formula  case  theory  remark  result
short-circuited thin-film capacitor of (001)-oriented P4mm BaTiO3 contacted by the SrO planes of two SrRuO3(001) electrodes  17 cation layers, TiO2-terminated, -2.2% biaxial strain, cubic perovskite SrRuO3 strained to match the film, abrupt interfaces, single domain  TASK on r²SCAN+rVV10 geometries  the same calculation in r2SCAN+rVV10 missed its lab check; sensitive to spin; a band edge is near the Fermi level in r2SCAN+rVV10, so carriers may spill into the film; includes any change in the interface's bonding  change in the electron barrier on polarization switching (pointing away from the electrode minus toward it) 1.41 eV
Al(111)/wz-Al0.67Sc0.33N(0001)/Al(111) heterostructure under short-circuit conditions  8 cation planes thick, ordered alloy with zigzag chains of the rarer cation, fcc Al strained to fit the film, abrupt single-domain model, with 1/3 N added for each outermost cation at its top interface, at the top electrode  TASK on r²SCAN+rVV10 geometries  the same calculation in r2SCAN+rVV10 missed its lab check; an electrode reconstructed; includes any change in the interface's bonding  change in the electron barrier on polarization switching (pointing away from the electrode minus toward it) 0.03 eV
a shorted capacitor of polar (Pca21) Hf0.5Zr0.5O2 (001) between W(110) electrodes  8 cation planes thick, ordered alloy, bcc W strained to fit the film, single domain, polarization counted from cubic fluorite, with Si in place of all the outermost cations at its top interface, at the top electrode  r²SCAN+rVV10  this method missed its lab check; an interface reacted; includes any change in the interface's bonding  change in the electron barrier on polarization switching (pointing away from the electrode minus toward it) 0.50 eV; change in the electron barrier on polarization switching (pointing away from the electrode minus toward it, scaled to a thick film) 0.50 eV; effective screening length 0.041 Å
metal-ferroelectric-metal stack of (111)-oriented Pca2_1 Hf0.5Zr0.5O2 and Cu(111) electrodes at zero bias  6-cation-plane slab with ordered cations, fcc Cu epitaxially strained to the slab, atomically abrupt contacts, no domain walls, zero of polarization at cubic fluorite  PBEsol with a finer k-mesh on r²SCAN+rVV10 geometries  the same calculation in r2SCAN+rVV10 missed its lab check; the electrode is strained by up to 5.7%; includes any change in the interface's bonding  change in the electron barrier on polarization switching (pointing away from the electrode minus toward it) 0.13 eV
shorted capacitor of wurtzite Al0.67Sc0.33N (0001) on Ti-ended TiN(111) and under Al(111)  8 cation planes thick, ordered alloy with zigzag chains of the rarer cation, rock-salt TiN and fcc Al strained to fit the film, abrupt single-domain model, at the top electrode  PBEsol with a finer k-mesh on r²SCAN+rVV10 geometries  the same calculation in r2SCAN+rVV10 missed its lab check; the bottom electrode is strained by up to 5.6%; an electrode reconstructed; includes any change in the interface's bonding  change in the electron barrier on polarization switching (pointing away from the electrode minus toward it) 0.03 eV
shorted PbTiO3-based FeCAP (P4mm phase, (001) orientation) with Pt(001) electrodes  17 cation planes thick, ending in PbO, fcc Pt strained to fit the film, abrupt single-domain model, with La in place of all the outermost cations at its top interface, at the bottom electrode  PBEsol on r²SCAN+rVV10 geometries  the same calculation in r2SCAN+rVV10 missed its lab check; carriers spilled into the film in r2SCAN+rVV10, so barriers and fields reflect a pinned band edge, not the interface; a band edge is near the Fermi level in r2SCAN+rVV10, so carriers may spill into the film; includes any change in the interface's bonding  change in the electron barrier on polarization switching (pointing away from the electrode minus toward it) 0.16 eV
W(110)/wz-AlN(0001)/W(110) heterostructure under short-circuit conditions  tFE = 10 cation layers, W (bcc) strained to the FE, abrupt interfaces, single domain  TASK on r²SCAN+rVV10 geometries  the same calculation in r2SCAN+rVV10 missed its lab check; includes any change in the interface's bonding  change in the electron barrier on polarization switching (pointing away from the electrode minus toward it) -0.92 eV
short-circuited thin-film capacitor of (001)-oriented P4mm PbZr0.5Ti0.5O3 contacted by the SrO planes of two SrMoO3(001) electrodes  17 cation planes thick, ending in (Zr,Ti)O2, ordered alloy, cubic perovskite SrMoO3 strained to fit the film, abrupt single-domain model  PBEsol with a finer k-mesh on r²SCAN+rVV10 geometries  the same calculation in r2SCAN+rVV10 missed its lab check; carriers spilled into the film in r2SCAN+rVV10, so barriers and fields reflect a pinned band edge, not the interface; includes any change in the interface's bonding  change in the electron barrier on polarization switching (pointing away from the electrode minus toward it) 1.45 eV
a shorted capacitor of wurtzite GaN (0001) between Ni(111) electrodes  8 cation planes thick, fcc Ni strained to fit the film, abrupt single-domain model  r²SCAN+rVV10  this method missed its lab check; includes any change in the interface's bonding  change in the electron barrier on polarization switching (pointing away from the electrode minus toward it) -0.53 eV; change in the electron barrier on polarization switching (pointing away from the electrode minus toward it, scaled to a thick film) -0.52 eV; effective screening length -0.017 Å
a shorted capacitor of wurtzite GaN (0001) between Ru(0001) electrodes  8 cation planes thick, hcp Ru strained to fit the film, abrupt single-domain model  PBEsol with a finer k-mesh on r²SCAN+rVV10 geometries  the same calculation in r2SCAN+rVV10 missed its lab check; includes any change in the interface's bonding  change in the electron barrier on polarization switching (pointing away from the electrode minus toward it) -0.47 eV
TiN(110)/Pca2_1-Hf0.5Zr0.5O2(001)/TiN(110) heterostructure under short-circuit boundary conditions  tFE = 8 cation layers, ordered cations, B1-TiN strained to the FE lattice, abrupt monodomain model, P vs. cubic fluorite  r²SCAN+rVV10  this method missed its lab check; includes any change in the interface's bonding  change in the electron barrier on polarization switching (pointing away from the electrode minus toward it) 1.13 eV; change in the electron barrier on polarization switching (pointing away from the electrode minus toward it, scaled to a thick film) 1.67 eV; effective screening length 0.135 Å
shorted capacitor of wurtzite Al0.67Sc0.33N (0001) on Ti-ended TiN(111) and under Ru(0001)  8 cation planes thick, ordered alloy with zigzag chains of the rarer cation, rock-salt TiN and hcp Ru strained to fit the film, abrupt single-domain model, at the top electrode  PBEsol on r²SCAN+rVV10 geometries  the same calculation in r2SCAN+rVV10 missed its lab check; the bottom electrode is strained by up to 5.6%; includes any change in the interface's bonding  change in the electron barrier on polarization switching (pointing away from the electrode minus toward it) -0.05 eV
a shorted capacitor of polar (Pca21) ZrO2 (111) between N-ended WN(0001) electrodes  6 cation planes thick, NiAs-type WN strained to fit the film, abrupt single-domain model, polarization counted from cubic fluorite  RPBE on r²SCAN+rVV10 geometries  the same calculation in r2SCAN+rVV10 missed its lab check; an electrode reconstructed; includes any change in the interface's bonding  change in the electron barrier on polarization switching (pointing away from the electrode minus toward it) 0.84 eV
short-circuited Ru(0001)/wurtzite Al0.67Sc0.33N(0001)/Ru(0001) capacitor  abrupt-interface single-domain model, film of 8 cation layers, zigzag-chain ordering of the minority cation, hcp Ru coherently strained to the film  r²SCAN+rVV10  this method missed its lab check; includes any change in the interface's bonding  change in the electron barrier on polarization switching (pointing away from the electrode minus toward it) -0.29 eV; change in the electron barrier on polarization switching (pointing away from the electrode minus toward it, scaled to a thick film) -0.29 eV; effective screening length -0.012 Å
a shorted capacitor of tetragonal (P4mm) PbTiO3 (001) between SrO-ended SrRuO3(001) electrodes  17 cation planes thick, ending in TiO2, cubic perovskite SrRuO3 strained to fit the film, abrupt single-domain model, with Hf in place of all the outermost cations at its top interface, at the top electrode  spin-polarized r²SCAN+rVV10 on geometries relaxed without spin  the same calculation in r2SCAN+rVV10 missed its lab check; sensitive to spin; a band edge is near the Fermi level in r2SCAN+rVV10, so carriers may spill into the film; carriers spilled into the film in r2SCAN+rVV10, so barriers and fields reflect a pinned band edge, not the interface; includes any change in the interface's bonding  change in the electron barrier on polarization switching (pointing away from the electrode minus toward it) 0.70 eV
Rh(111)/wz-AlN(0001)/Rh(111) heterostructure under short-circuit conditions  8 cation layers thick, fcc Rh strained to match the film, abrupt interfaces, single domain  TASK on r²SCAN+rVV10 geometries  the same calculation in r2SCAN+rVV10 missed its lab check; includes any change in the interface's bonding  change in the electron barrier on polarization switching (pointing away from the electrode minus toward it) 0.10 eV
short-circuited CoSi2(001)/ZrO2(001)/CoSi2(001) capacitor with a ferroelectric Pca2_1 film and Si-terminated electrodes  monodomain ferroelectric 8 cation layers thick, CoSi2 (CaF2 structure) constrained to its in-plane lattice, abrupt interfaces, polarization with respect to Fm-3m fluorite  r²SCAN+rVV10  this method missed its lab check; includes any change in the interface's bonding  change in the electron barrier on polarization switching (pointing away from the electrode minus toward it) 0.03 eV; change in the electron barrier on polarization switching (pointing away from the electrode minus toward it, scaled to a thick film) 0.03 eV; effective screening length 0.002 Å
Pt(110)/wz-AlN(0001)/Pt(110) heterostructure under short-circuit conditions  8 cation layers thick, fcc Pt strained to match the film, abrupt interfaces, single domain  r²SCAN+rVV10  this method missed its lab check; an electrode reconstructed; includes any change in the interface's bonding  change in the electron barrier on polarization switching (pointing away from the electrode minus toward it) 0.15 eV; change in the electron barrier on polarization switching (pointing away from the electrode minus toward it, scaled to a thick film) 0.15 eV; effective screening length 0.005 Å
Ir(001)/wz-AlN(0001)/Ir(001) heterostructure under short-circuit conditions  8 cation layers thick, fcc Ir strained to match the film, abrupt interfaces, single domain  LDA on r²SCAN+rVV10 geometries  the same calculation in r2SCAN+rVV10 missed its lab check; includes any change in the interface's bonding  change in the electron barrier on polarization switching (pointing away from the electrode minus toward it) -0.47 eV
(0001)-oriented wurtzite GaN between short-circuited nitrogen-terminated ZrN(111) electrodes  monodomain ferroelectric 8 cation layers thick, rocksalt-structured ZrN strained to be commensurate with it, sharp interfaces  PBEsol on r²SCAN+rVV10 geometries  the same calculation in r2SCAN+rVV10 missed its lab check; carriers spilled into the film in r2SCAN+rVV10, so barriers and fields reflect a pinned band edge, not the interface; includes any change in the interface's bonding  change in the electron barrier on polarization switching (pointing away from the electrode minus toward it) -1.09 eV
(001)-oriented polar orthorhombic Hf0.5Zr0.5O2 (space group Pca2_1) between short-circuited (110)-oriented platinum electrodes  8-cation-plane slab with ordered cations, fcc Pt epitaxially strained to the slab, atomically abrupt contacts, no domain walls, zero of polarization at cubic fluorite  LDA on r²SCAN+rVV10 geometries  the same calculation in r2SCAN+rVV10 missed its lab check; the electrode is strained by up to 5.7%; an electrode reconstructed; includes any change in the interface's bonding  change in the electron barrier on polarization switching (pointing away from the electrode minus toward it) -0.45 eV
(001)-oriented polar orthorhombic Hf0.5Zr0.5O2 (space group Pca2_1) between short-circuited (110)-oriented molybdenum electrodes  8 cation planes thick, ordered alloy, bcc Mo strained to fit the film, abrupt single-domain model, polarization counted from cubic fluorite, with Nb in place of all the outermost cations and 1/2 O added for each outermost cation at its top interface, at the top electrode  TASK on r²SCAN+rVV10 geometries  the same calculation in r2SCAN+rVV10 missed its lab check; includes any change in the interface's bonding  change in the electron barrier on polarization switching (pointing away from the electrode minus toward it) 0.44 eV
short-circuited capacitor of tetragonal P4mm BaTiO3(001) with Ru-terminated RuAl(001) electrodes  17 cation planes with BaO outermost, RuAl (structure type CsCl) strained to the film's in-plane cell, sharp-interface monodomain model  RPBE on r²SCAN+rVV10 geometries  the same calculation in r2SCAN+rVV10 missed its lab check; the electrode is strained by up to 5.9%; carriers spilled into the film in r2SCAN+rVV10, so barriers and fields reflect a pinned band edge, not the interface; includes any change in the interface's bonding  change in the electron barrier on polarization switching (pointing away from the electrode minus toward it) 0.19 eV
short-circuited Ti(0001)/wurtzite GaN(0001)/Ti(0001) capacitor  8 cation planes thick, hcp Ti strained to fit the film, single domain  r²SCAN+rVV10  this method missed its lab check; an electrode reconstructed; an interface reacted; carriers spilled into the film in r2SCAN+rVV10, so barriers and fields reflect a pinned band edge, not the interface; includes any change in the interface's bonding  change in the electron barrier on polarization switching (pointing away from the electrode minus toward it) -1.31 eV; change in the electron barrier on polarization switching (pointing away from the electrode minus toward it, scaled to a thick film) -1.24 eV; effective screening length -0.041 Å
metal-ferroelectric-metal stack of (111)-oriented Pca2_1 HfO2 and Rh(111) electrodes at zero bias  single-domain slab with 6 cation planes, fcc rhodium strained to fit it, atomically abrupt interfaces, polarization measured from the cubic fluorite structure  TASK on r²SCAN+rVV10 geometries  the same calculation in r2SCAN+rVV10 missed its lab check; includes any change in the interface's bonding  change in the electron barrier on polarization switching (pointing away from the electrode minus toward it) -0.10 eV
a shorted capacitor of polar (Pca21) HfO2 (111) between Si-ended NiSi2(111) electrodes  6 cation planes thick, fluorite-type NiSi2 strained to fit the film, abrupt single-domain model, polarization counted from cubic fluorite  LDA on r²SCAN+rVV10 geometries  the same calculation in r2SCAN+rVV10 missed its lab check; the electrode is strained by up to 6.5%; includes any change in the interface's bonding  change in the electron barrier on polarization switching (pointing away from the electrode minus toward it) -0.42 eV
a shorted capacitor of wurtzite Al0.75Y0.25N (0001) between Si-ended NiSi2(111) electrodes  8 cation planes thick, ordered alloy with zigzag chains of the rarer cation, fluorite-type NiSi2 strained to fit the film, abrupt single-domain model  r²SCAN+rVV10  this method missed its lab check; includes any change in the interface's bonding  change in the electron barrier on polarization switching (pointing away from the electrode minus toward it) 0.36 eV; change in the electron barrier on polarization switching (pointing away from the electrode minus toward it, scaled to a thick film) 0.37 eV; effective screening length 0.014 Å
(0001)-oriented wurtzite AlN between short-circuited (110)-oriented MoSi2 electrodes  8 cation planes thick, tetragonal MoSi2 strained to fit the film, abrupt single-domain model  RPBE on r²SCAN+rVV10 geometries  the same calculation in r2SCAN+rVV10 missed its lab check; an electrode reconstructed; includes any change in the interface's bonding  change in the electron barrier on polarization switching (pointing away from the electrode minus toward it) 0.05 eV
shorted BaTiO3-based FeCAP (P4mm phase, (001) orientation) with Pt(001) electrodes  13 cation planes thick, ending in TiO2, fcc Pt strained to fit the film, abrupt single-domain model  RPBE on r²SCAN+rVV10 geometries  the same calculation in r2SCAN+rVV10 missed its lab check; carriers spilled into the film in r2SCAN+rVV10, so barriers and fields reflect a pinned band edge, not the interface; includes any change in the interface's bonding  change in the electron barrier on polarization switching (pointing away from the electrode minus toward it) 0.48 eV
shorted PbTiO3-based FeCAP (P4mm phase, (001) orientation) with Pd(001) electrodes  17 cation planes thick, ending in TiO2, fcc Pd strained to fit the film, abrupt single-domain model  LDA on r²SCAN+rVV10 geometries  the same calculation in r2SCAN+rVV10 missed its lab check; carriers spilled into the film in r2SCAN+rVV10, so barriers and fields reflect a pinned band edge, not the interface; includes any change in the interface's bonding  change in the electron barrier on polarization switching (pointing away from the electrode minus toward it) 0.98 eV
short-circuited thin-film capacitor of (001)-oriented P4mm PbZr0.5Ti0.5O3 contacted by the SrO planes of two SrIrO3(001) electrodes  17 cation planes thick, ending in (Zr,Ti)O2, ordered alloy, cubic perovskite SrIrO3 strained to fit the film, abrupt single-domain model  RPBE on r²SCAN+rVV10 geometries  the same calculation in r2SCAN+rVV10 missed its lab check; sensitive to spin; a band edge is near the Fermi level in r2SCAN+rVV10, so carriers may spill into the film; includes any change in the interface's bonding  change in the electron barrier on polarization switching (pointing away from the electrode minus toward it) 1.96 eV
a shorted capacitor of wurtzite Al0.75Sc0.25N (0001) between C-ended TaC(111) electrodes  8 cation planes thick, ordered alloy with zigzag chains of the rarer cation, rock-salt TaC strained to fit the film, abrupt single-domain model  LDA on r²SCAN+rVV10 geometries  the same calculation in r2SCAN+rVV10 missed its lab check; includes any change in the interface's bonding  change in the electron barrier on polarization switching (pointing away from the electrode minus toward it) -0.67 eV